Calculated properties

DFT-PBE run on Y2PdInGe4 in P4/mmm, No. 123 finished: frequency of the lowest Γ-point optical mode (negative values denote imaginary frequencies) = 37.99 cm-1
MACE-MPA-0 (machine-learned potential) run on Sr2HfPbO6 in Pmm2, No. 25 finished: frequency of the lowest Γ-point optical mode (negative values denote imaginary frequencies) = -46.32 cm-1
GFN1-xTB (tight binding) run on SnGeSi14 in P-42m, No. 111 finished: frequency of the lowest Γ-point optical mode (negative values denote imaginary frequencies) = 68.23 cm-1
PBE+D3(BJ) run on PbCdI4 in R-3m, No. 166 finished: frequency of the lowest Γ-point optical mode (negative values denote imaginary frequencies) = 15.79 cm-1
DFT-PBE run on Li2TaPO6 in P4/m, No. 83, 8 GPa finished: frequency of the lowest Γ-point optical mode (negative values denote imaginary frequencies) = -501.7 cm-1
PET-OMat-S (machine-learned potential) run on In2AlSb3 in I-4m2 finished: frequency of the lowest Γ-point optical mode (negative values denote imaginary frequencies) = 38.70 cm-1
DFT-PBEsol run on wurtzite MgTe in P63mc, -2% biaxial strain in the (11-20) plane finished: frequency of the lowest Γ-point optical mode (negative values denote imaginary frequencies) = 34.29 cm-1, direction-averaged optical dielectric constant = 5.604
DFT-PBEsol run on matlockite-type PbFI finished: frequency of the lowest Γ-point optical mode (negative values denote imaginary frequencies) = 40.20 cm-1, direction-averaged optical dielectric constant = 5.978, orientationally averaged refractive index in the long-wavelength limit = 2.445
rigid-ion Morse (force field) run on Ca2ZrTiO6 in R3m, No. 160 (remark: doubtful) finished: frequency of the lowest Γ-point optical mode (negative values denote imaginary frequencies) = -200.8 cm-1
DFT-PBEsol run on Cd3Zn2S3Se2 in Cm, No. 8 finished: frequency of the lowest Γ-point optical mode (negative values denote imaginary frequencies) = 40.21 cm-1
DFT-PBEsol run on AgCu3O2 in R-3m finished: frequency of the lowest Γ-point optical mode (negative values denote imaginary frequencies) = 80.69 cm-1
DFT-PBE run on CuO in P4_2/mmc, No. 131, ε_[001] = -1.2%, uniaxial finished: frequency of the lowest Γ-point optical mode (negative values denote imaginary frequencies) = 175.4 cm-1